Simulation summary

[r2SCAN+SOC] RuTaTi₄ (space group C2/m): density of electronic states g(E) within roughly 0.2 eV on either side of the Fermi level = 1.077 states/eV per atom